2H-moly disulfide, complex of N replacing S and N replacing S, 2H stacking, measured cell parameters, D3h configuration with net charge 0; DFT (PBEsol) (remark: the structure may be metastable in r2SCAN); bond length N-N (at the defect): 1.501 Å